First-principles data

Task: estimate the r2SCAN result for BaRuO₄F (P1̄).
Answer: effective hole mass along a direction 2 degrees from the crystallographic b axis 13 m_0 and mh at 10° to [100] 19 m_0

Q: What does r²SCAN+U+rVV10 give for NaFe₂Br₈ (P1̄)?
A: The effective hole mass 10° away from the [110] direction is 1.9 m_0, the hole mass 12° off the ab-plane normal is 6.3 m_0 and the effective hole mass 7° away from the [11̄0] direction is 42 m_0.

Task: estimate the r2SCAN result for K₄AmF₁₀ (C2/m).
Answer: hole mass 2° off the ab-plane normal 22 m_0

Task: estimate the r²SCAN+rVV10 result for (O2)FeF6 (P-1).
Answer: effective mass of holes at 11° to the c-axis 8.3 m_0 and effective hole mass along a direction 12 degrees from the crystallographic b axis 46 m_0